In experiments on Ni2P (P-62m), the formation enthalpy is -44 kcal/mol (298 K). With PET-OMat-S (machine-learned potential), we obtain for hexagonal dinickel phosphide a formation energy of -0.51 eV per atom.